Computed values

Crystal	Space group	System	Method	Result
MgPdO₃	R-3, no. 148	temperature: 300	PET-OMAD, anharmonic (SCPH), on a structure that the potential relaxed and DFT didn't	lowest static phonon frequency in the supercell at 300 K (SCPH, machine-learned potential) 77 cm-1; static-limit frequency of the lowest-lying mode that doubles the unit cell, from SCPH at 300 K with a machine-learned force field 98 cm-1; σ^A(300 K) from SCPH using an ML potential 0.19; vibrational free energy at 300 K from SCPH with a machine-learned potential 53.3 meV/atom; onset temperature of phonon stability (SCPH, ML potential) 0.0 K
ThAsS	P4/nmm, no. 129	-	r²SCAN	mass density 8.31 g/cc; ΔE vs. competing phases 29 meV/atom; cohesive energy (E_coh) 5.68 eV per atom; Fermi-level density of states 0.34 per eV per atom
ZrNiAl-type YPdAl	-	-	r²SCAN	mass density 6.20 g/cc; ΔE vs. competing phases 14 meV/atom; cohesive energy (E_coh) 4.85 eV per atom; Fermi-level density of states 0.66 per eV per atom
KLuO₂	R-3m, no. 166	-	HSE06	volume per atom 15.4 Å³ per atom